Within r2SCAN+D4, 2H-TaS2 (P63/mmc) is found to have a shear modulus of 30 GPa and a Young's modulus of 75 GPa. Sc6ZnTe2 (P-62m) was studied in r2SCAN+rVV10, where its shear modulus equals 50 GPa and its Young's modulus equals 123 GPa. Ni2V4O9 (P-3c1) was studied in r2SCAN+rVV10, where its shear modulus equals 85 GPa and its Young's modulus equals 227 GPa. NbRuSb half-Heusler was studied in r2SCAN+rVV10, where its shear modulus equals 74 GPa and its Young's modulus equals 197 GPa. Within DFT (r2SCAN), Pd4Cu3Si (I4/mmm) is found to have a shear modulus of 48 GPa and a Young's modulus of 133 GPa. Within DFT (r2SCAN), TiW15Rh48 (Fmm2) is found to have a shear modulus of 148 GPa and a Young's modulus of 383 GPa. Within DFT (r2SCAN), Ti4CN3 (R-3m) is found to have a shear modulus of 206 GPa and a Young's modulus of 499 GPa. Within DFT (r2SCAN), InSnO2 (R-3m) is found to have a shear modulus of 47 GPa and a Young's modulus of 125 GPa. Within r2SCAN+rVV10, MgCd3Te4 (P-43m) is found to have a shear modulus of 13 GPa and a Young's modulus of 36 GPa. Within DFT (r2SCAN), Hf3PbC2 (P6_3/mmc) is found to have a shear modulus of 106 GPa and a Young's modulus of 260 GPa. Y3CoAl3 (Imm2) was studied in DFT (r2SCAN), where its shear modulus equals 40 GPa and its Young's modulus equals 101 GPa. Within DFT (r2SCAN), Cs2Hf2O5 (C2/m) is found to have a shear modulus of 26 GPa and a Young's modulus of 69 GPa. Hf5NbC6 (C2/m) was studied in DFT (r2SCAN), where its shear modulus equals 205 GPa and its Young's modulus equals 487 GPa. anti-CdI2-type dititanium oxide (P-3m1) was studied in r2SCAN+rVV10, where its shear modulus equals 123 GPa and its Young's modulus equals 307 GPa. Within r2SCAN+U, BiNi2ScO6 (R3) is found to have a shear modulus of 79 GPa and a Young's modulus of 205 GPa. ThHf4C5 (R-3m) was studied in DFT (r2SCAN), where its shear modulus equals 154 GPa and its Young's modulus equals 373 GPa.